First-principles data

* the reaction Rh(CH2CHCH2)3* → Rh(CH2CHCH2)2(CH2CHCH)* + H* on Rh(111) precovered with 3.2 CH2CHCH2 per nm², 1.57 nm² cell: harmonic transition-state theory on optB88-vdW//rev-vdW-DF2 (remark: the same calculation in rev-vdW-DF2 missed its lab check on clean surfaces' barriers; may be too fast, as any rise to the separated fragments isn't counted) decadic logarithm of the forward rate coefficient in s⁻¹ at 200 °C 2.4, decadic logarithm of the forward rate coefficient in s⁻¹ at 300 °C 4.2, decadic logarithm of the forward rate coefficient in s⁻¹ at 400 °C 5.4, base-10 logarithm of the reaction probability per incident gas molecule at 300 °C, if not blocked by the layer -8.3